unsupported 8-cation-layer HfO2 (210) slab cleaved from the antipolar Pbca phase, indexed on a 10.0 × 5.2 × 5.0 Å cell, with 6 H2O taken up on each face per 73 Å² cell | r2SCAN+rVV10 (remark: not checked against measurements) | ECN of cation layer 1 from each surface, averaged over the two sides: 6.8 | ECN of cation layer 2 from each surface, averaged over the two sides: 6.8 | ECN of cation layer 3 from each surface, averaged over the two sides: 6.9 | ECN of cation layer 4 from each surface, averaged over the two sides: 6.9
6-cation-layer rutile (P42/mnm) SnO2(110) slab in vacuum, 2×1 cell, bare | r2SCAN+rVV10 (remark: not checked against measurements) | ECN of cation layer 1 from each surface, averaged over the two sides: 5.3 | ECN of cation layer 2 from each surface, averaged over the two sides: 6.0 | ECN of cation layer 3 from each surface, averaged over the two sides: 6.0
freestanding (0001)-oriented film of wurtzite GaN (P63mc, 10 cation layers thick), 2×2 cell, with 1 × (N³⁻ added on the positive face and N³⁻ taken off on the negative face) per 35 Å² cell | r2SCAN+rVV10 (remark: not checked against measurements) | CN_eff (cation layer 1 from the polarization's positive face): 3.7 | CN_eff (cation layer 2 from the polarization's positive face): 4.0 | CN_eff (cation layer 3 from the polarization's positive face): 4.0 | CN_eff (cation layer 4 from the polarization's positive face): 4.0 | CN_eff (cation layer 5 from the polarization's positive face): 4.0 | CN_eff (cation layer 6 from the polarization's positive face): 4.0